First-principles data

Calculations on Mo(CO)6 adsorbed on a full inhibitor layer of butanoic acid (bound by nPrCOOH → C4H7O* + O* + ½ H2; 3.9 per nm²) on clean molybdenum (110) surface (lateral cell area: 1.54 nm²) with r²SCAN+rVV10 yield a shortest carbon–hydrogen distance, from the molecule to an inhibitor of 2.69 Å, a z-position of the precursor Mo relative to the top heavy atom of the undisturbed layer of 2.0 Å and a net Bader charge on the adsorbed molecule of -0.02 e.
With r²SCAN+rVV10, we obtain for bis(cyclopentadienyl)ruthenium adsorbed on a full inhibitor layer of butylphosphonic acid (bound by BuPO3H2 → PC4H10O3* + ½ H2; 5.6 per nm²), less one molecule per cell, on bare TiN(100) (1.78 nm² cell) a shortest carbon–hydrogen distance, from the molecule to an inhibitor of 2.57 Å, a z-position of the precursor Ru relative to the top heavy atom of the undisturbed layer of 1.8 Å and a net Bader charge on the adsorbed molecule of 0.01 e.
Calculations on tricarbonyl(trimethylenemethane)ruthenium adsorbed on a full inhibitor layer of ethanethiol (bound by EtSH → C2H5S* + ½ H2; 6.3 per nm²), less one molecule per cell, on clean ruthenium (0001) surface (lateral cell area: 1.57 nm²) with r²SCAN+rVV10 yield a shortest carbon–hydrogen distance, from the molecule to an inhibitor of 2.74 Å, a z-position of the precursor Ru relative to the top heavy atom of the undisturbed layer of 3.2 Å and a net Bader charge on the adsorbed molecule of -0.01 e.
With r²SCAN+rVV10, we obtain for tricarbonyl(trimethylenemethane)ruthenium adsorbed on a full inhibitor layer of aniline (bound by aniline + OH* → C6H6N* + H2O; 4.5 per nm²) on amorphous Al₂O₃ surface bearing 7.2 OH groups per nm² (lateral cell area: 1.11 nm²) (remark: one patch of a glass that a learned potential made; the slab has a lower form) a shortest carbon–hydrogen distance, from the molecule to an inhibitor of 2.68 Å, a z-position of the precursor Ru relative to the top heavy atom of the undisturbed layer of 3.1 Å and a net Bader charge on the adsorbed molecule of -0.02 e.
With r²SCAN+rVV10, we obtain for Mo(CO)6 adsorbed on a full inhibitor layer of hexanethiol (bound by HexSH → C6H13S* + ½ H2; 6.1 per nm²), less one molecule per cell, on bare W(110) (1.48 nm² cell) (remark: the reference layer relaxed to a lower form) a shortest carbon–hydrogen distance, from the molecule to an inhibitor of 2.86 Å, a z-position of the precursor Mo relative to the top heavy atom of the undisturbed layer of 2.4 Å and a net Bader charge on the adsorbed molecule of -0.08 e.
With r²SCAN+rVV10, we obtain for bis(ethylcyclopentadienyl)ruthenium adsorbed on a full inhibitor layer of butylphosphonic acid (bound by BuPO3H2 + OH* → PC4H10O3* + H2O; 5.6 per nm²) on Cu₂O(100) with 5.6 bridging OH/nm² (model of native copper oxide) (lateral cell area: 1.43 nm²) (remark: crowded by its periodic images) a shortest carbon–hydrogen distance, from the molecule to an inhibitor of 2.70 Å, a z-position of the precursor Ru relative to the top heavy atom of the undisturbed layer of 3.7 Å and a net Bader charge on the adsorbed molecule of 0.01 e.
Calculations on bis(ethylcyclopentadienyl)ruthenium adsorbed on a full inhibitor layer of ethanethiol (bound by EtSH → C2H5S* + ½ H2; 6.1 per nm²) on bare Cu(111) (1.48 nm² cell) with r²SCAN+rVV10 yield a shortest carbon–hydrogen distance, from the molecule to an inhibitor of 2.65 Å, a z-position of the precursor Ru relative to the top heavy atom of the undisturbed layer of 3.6 Å and a net Bader charge on the adsorbed molecule of 0.01 e.